Computed values

DFT-r2SCAN gives cubic intermetallic MgMnRuGa (space group F-43m, no. 216) a total magnetic moment per atom of 0.00 μB/atom. DFT-r2SCAN gives Ti3In2Ga (space group Cmmm) a ΔE_f of -0.32 eV/atom. r2SCAN+U gives orthorhombic CaV2O5 (calcium vanadium oxide) (space group Pmmn, no. 59) an elastic modulus c11 of 181 GPa, an elastic modulus c12 of 95.1 GPa, an elastic modulus c13 of 52.6 GPa, an elastic modulus c22 of 180 GPa, an elastic modulus c23 of 35.9 GPa and an elastic modulus c33 of 82.3 GPa. DFT-r2SCAN predicts that hexagonal intermetallic La2CuAl3 (space group P63/mmc, no. 194) has a ΔE_f of -0.44 eV/atom.